| compound | space group | theory | result |
|---|---|---|---|
| BeSi₂B₂ | #186 | r²SCAN | E_f 0.0 eV atom⁻¹ |
| PdNi₂Ge₂ | #139 | r²SCAN | ρ 8.13 g cm⁻³; cohesive energy (E_coh) 4.49 eV atom⁻¹; electronic density of states at the Fermi level N(EF) 0.252 per eV per atom |